## Al3GaO6 (space group P-1), oxygen self-interstitial (O(i))
r²SCAN with HSE06 band edges results
remark: further charges may be stable
charge-state transition level (0/1-) referenced to the VBM: 3.05 eV
charge-state transition level (0/1-) under the CBM: 2.71 eV
charge-state transition level (1-/2-) referenced to the VBM: 3.52 eV
charge-state transition level (1-/2-) under the CBM: 2.25 eV

## delafossite RhAgO2, (0001) surface, terminated by O over Rh, from the bulk band edges
r2SCAN meta-GGA results
electron affinity (EA): 6.49 eV